Computed values

Crystal  Case  Functional  Remark  Result
amorphous 2:1:2 indium-gallium-zinc oxide  O atom (bonded to 1 In and 2 Ga at 1.83 to 2.09 Å), defect-free, quenched sample 5  LAK on r2SCAN geometries  such values missed their lab check; a learned potential made the glass  C_Q (e²qQ/h) of ¹⁷O 5.16 MHz
amorphous 10:1:1 indium-gallium-zinc oxide  O atom (bonded to 3 In and 1 Zn; 3.61 Å from the defect) at interstitial H (charge -1; as a hydroxyl; nearest metals In at 2.6 Å, In at 2.6 Å, In at 2.8 Å, In at 2.9 Å and Zn at 2.9 Å)  r2SCAN meta-GGA  such values missed their lab check; a learned potential made the glass; metals trap two of the electrons, and in HSE06 such forms are almost never as stable as charge +1; includes a lasting rearrangement of the glass; the sign means little, as η is near 1  C_Q (e²qQ/h) of ¹⁷O 1.66 MHz; electric-field-gradient (EFG) asymmetry η 0.91